Simulation summary

DFT-HSE06 gives trigonal AgBr₆Rb₂Rh (P3̄m1, no. 164) a calculated VBM–CBM gap of 2.20 eV.

DFT-r2SCAN predicts that tetragonal As₂InPd₇Sb₂ (I4/mmm, no. 139) has a nearest-neighbour Pd–As distance of 2.44 angstrom, a nearest-neighbour Pd–Sb distance of 2.67 angstrom and a nearest-neighbour Pd–In distance of 2.76 angstrom.

DFT-r2SCAN gives orthorhombic GeMn₅Rh₆ (Immm, no. 71) a zz component of the Ge electric-field-gradient tensor in its principal axis system of -0.38 ×10²¹ V/m², an asymmetry parameter of the electric field gradient at Ge of 0.26, a modulus of the germanium nuclear quadrupole coupling e²Qq/h of 1.82 MHz and a frequency of the uppermost Ge NQR line of 0.301 MHz.

DFT-r2SCAN predicts that BaYSn3 (Cmcm) has an average partial charge on barium by Bader partitioning of 1.25 e, an average partial charge on yttrium by Bader partitioning of 1.59 e and an average partial charge on tin by Bader partitioning of -0.95 e.

r2SCAN+rVV10 predicts that tetragonal GeHg₂Se₄ (I4̄, no. 82) has a 5d-projected electron count per Hg site in the occupied bands of 10, an occupied Hg 5d band centre relative to the VBM of -6.46 eV, a 4s-projected electron count per Ge site in the occupied bands of 1.3, an occupied Ge 4s band centre relative to the VBM of -9.64 eV, a 4p-projected electron count per Ge site in the occupied bands of 2.3 and a 4p-projected electron count per Se site in the occupied bands of 4.6.

DFT-r2SCAN gives tetragonal Al₂MgRu₂ (P4/mbm, no. 127) a colour parameter L* of 76, a CIELAB red-green coordinate a* of 1, a b* coordinate in CIELAB colour space of 13 and a CIELAB chroma C* of 13.

DFT-r2SCAN predicts that hexagonal GaRhSc (P6̄2m, no. 189) has a ρλ figure of merit along the worst transport axis of 24.5 ×10⁻¹⁶ Ω m².

DFT-r2SCAN predicts that Pd6Sn2Ge (P-62m) has a reflectivity (450 nm) of 56 %, a reflectivity (550 nm) of 61 %, a reflectivity (633 nm) of 57 % and a reflectivity (650 nm) of 56 %.